bare Rh(111) surface, surface Rh atom (bonded to 9 Rh, and to O of the adsorbate; 0.1 Å above the adsorbate-free surface's top heavy atom; one of 2 alike) beside reacted Cr(CO)6 (split into C4CrO4 (on Rh) and 2 × CO (on Rh)), coverage 1.01 × 10¹⁴ cm⁻² by RPBE ΔSCF on r2SCAN+rVV10 geometries (remark: its lab check passed, but had no case like this; other products may be lower) -> Rh 3d5/2 core-level binding energy relative to E_F (calibrated against one experimental peak) 306.91 eV, Rh 3d5/2 CLS relative to the substrate component -0.31 eV
CH2CH2OH on N(CH3)2/Mo(110) at a precoverage of 4.5 N(CH3)2/nm², simulation cell of 1.12 nm² in the surface plane by rev-vdW-DF2 (remark: this method missed its lab check on clean surfaces; the layer rearranges into a higher form than its reference, and a lower one may exist) -> formation energy (gas-phase references: CH4, H2O, H2) 1.91 eV, adsorption energy relative to that on the clean surface (positive = destabilized) 1.01 eV
monoclinic ZrO2 in P21/c, La on Zr's site next to Nb on Zr's site, charge -1, spin 1/2, about C1 symmetry, nucleus: O with 1 Zr at 2.02 Å, 1 Nb at 2.03 Å and 1 La at 2.41 Å, 2.03 Å from the atom with the most spin by HSE06 -> isotropic hyperfine parameter a for ¹⁷O 3.75 MHz, uniaxial hyperfine constant b of the oxygen-17 nucleus (A∥ = a + 2b) -4.17 MHz, ¹⁷O C_Q -2.00 MHz, η_EFG 0.85, spin-up minus spin-down electron count in the atom's Voronoi cell 0.036 electrons, p-projected spin magnetization within the atom's PAW sphere 0.006 electrons
α-cristobalite SiO2(101) with 4.9 single silanols per nm², band of the O-H stretch of OH bonded to Y (one mode per cell) at the reacting site before the step Y-O-H* + HfCl4 → Y-O-HfCl3* + HCl (earlier: YCp3 binds at O-H and loses Cp as CpH, then H2O replaces the grafted group's Cp with OH, releasing CpH (twice)), 1.6 nm² cell by rev-vdW-DF2 (remark: not checked against measurements; one OH had gained or lost an atom beforehand, which the equation doesn't show) -> integrated IR absorption intensity per cell, polarised along the surface normal 76 km/mol
Zr single atom on free-standing 1L 1T-PtSe2 with one V_Pt by r2SCAN+rVV10 (remark: this method missed its lab check; may not be converged; the atom pulls one of the sheet's from its place) -> relative energy of the permeation transition state (reference: isolated atom) -6.12 eV, transition-state energy of through-layer migration, bulk zirconium as reference -0.16 eV, transition-state energy for passing through the sheet, relative to an adatom on the pristine sheet -2.52 eV
Si2N2O glass, reaction Si-O + CH3OH → Si-OCH3 + H-O of one molecule with one Si-O bond, attacked Si centre linked to 3 O and 1 N, at one 1.63 Å bond selected for a low-lying TS and product, leaving O shared by 2 Si at an angle of 120° by r2SCAN+rVV10 (remark: this method missed its lab check on reaction energies; a learned potential made the glass; the attacked bond doesn't fully break) -> ΔG_r (T = 25 °C, p_i = 1 bar for every gas) -0.02 eV, ΔG_r (T = 400 °C, p_i = 1 bar for every gas) 0.73 eV, ΔG_r (T = 900 °C, p_i = 1 bar for every gas) 1.67 eV
zinc-blende GaAs in F-43m, Sn on Ga's site next to a vacancy of Ga, charge -1, spin 1/2, about C1 symmetry, nucleus: As with 3 Ga at 2.42 to 2.45 Å, 3.65 Å from the atom with the most spin by r2SCAN on HSE06 geometries (remark: probably depends on the cell's size; sensitive to the k-mesh; the isotropic part lacks core polarization; in a test radical the isotropic part was over 25% off the all-electron value) -> isotropic hyperfine coupling to arsenic-75 120 MHz, ⁷⁵As anisotropic HFCC (A∥ − A_iso)/2 18.9 MHz
Si, Ti interstitial (Ti_i), q = 0, S = 1, approx. C3v by PBEsol on HSE06 geometries (remark: the ground state is unsure) -> integrated spin density summed over all Si sites 1.28 electrons, integrated spin density summed over all Ti sites 0.72 electrons